HSEsol gives Sr2NF (space group Fd-3m) a calculated least direct gap of 2.49 eV, a density of 4.73 g/cm³ and an energy above competing phases of -44 meV/atom.

G0W0 with the Bethe-Salpeter equation (from r2SCAN) gives Ba4O5H2 (space group P-3m1) a calculated optical gap by G0W0 and the Bethe-Salpeter equation of 3.75 eV, an energy of the lowest direct exciton by G0W0 and the Bethe-Salpeter equation of 3.75 eV and a calculated binding energy of the exciton that the optical gap counts of 0.61 eV.

r2SCAN+rVV10 predicts that Pb6C24ClF11 (space group P1) has a density of 5.26 g/cm³, an energy above competing phases of 39 meV/atom, a cohesive energy of 6.15 eV/atom and a states at Fermi level of 0.00 per eV per atom.

r²SCAN gives Cr4Zr3Ge4 (space group I4/mmm) a net magnetic moment of 0.00 μB/atom.

HSE predicts that BiPbCs (space group C2221) has a calculated band gap of 1.29 eV.

a learned potential (on structures that it relaxed and DFT didn't) gives MnLi2F4 (space group C2/m) (ion: Li, by: vacancy, directions: 1) a migration barrier for Li by vacancies, by a learned potential of 0.14 eV.

r2SCAN+D4 gives C2H4N3S2Br (space group P-1) a calculated band gap of 2.81 eV.

HSE predicts that BeWO4 (space group P-1) has a net magnetic moment of 0.00 μB/atom.

HSE predicts that ZrNI (space group P21/m) has a calculated least direct gap of 2.69 eV.

RPBE predicts that CrB3P5 (space group P3m1) (compare: mixture) has a volume in RPBE of 12.92 Å³ per atom and a formation energy in RPBE of -0.353 eV per atom.

r²SCAN predicts that IrMnHf2 (space group P4/mmm) has a net magnetic moment of 0.00 μB/atom.

r2SCAN+rVV10 gives MgPbP2Se6 (space group R3) a net magnetic moment of 0.00 μB/atom.

r2SCAN+rVV10 gives Rb2O (space group P-3m1) a calculated least direct gap of 1.84 eV.

r²SCAN gives NiMgP (space group Pnma) (no spin) a calculated band gap of 0.00 eV.

GGA-PBE predicts that Hf2CN4 (space group P-3m1) has a net magnetic moment of 0.00 μB/atom.

HSE gives Mg2BaP2 (space group Pnma) a calculated band gap of 1.88 eV.